Simulation summary

GaNi₂Fe₂ in R-3m, no. 166 by r2SCAN → mean atomic volume 11.7 Å^3/atom
(11-1)-oriented Ga₂Cu₂SeS₃ surface in C2, no. 5 by r²SCAN+rVV10 → electron affinity Eea calculated with a semilocal XC functional 4.05 eV, depth of the valence band maximum below the vacuum level in semilocal DFT 5.28 eV
La2ZnNiO6 in R-3 by HSE06 → magnetization M 0.00 Bohr magnetons per atom
Al₄Ag₈Tb in I4/mmm, no. 139 by r2SCAN (remark: 4f levels left out) → theoretical energy gap 0.00 eV